Calculated properties

r2SCAN predicts that an O atom (bonded to 2 Ga and 1 Zn; 2.71 Å from the defect) at an O vacancy holding two H (charge +2; as one H on metal and a hydroxyl; the missing O was bonded to 2 Ga and 1 Zn; nearest metals Ga at 1.7 Å, Ga at 1.9 Å, In at 4.0 Å, Ga at 4.0 Å and Zn at 4.2 Å) in underdense amorphous InGaZnO4 of density 5.24 g/cm³ (remark: not checked against measurements; a learned potential made the glass; without the cell's charged background, about 0.2 eV higher per unit of positive charge; with the core hole its sign may differ) has an initial-state O 1s core-level binding energy shift relative to the O average in the defect-free film of 0.26 eV and an initial-state O 1s core-level shift (CLS) from the same atom's binding energy in the pristine structure of 0.15 eV.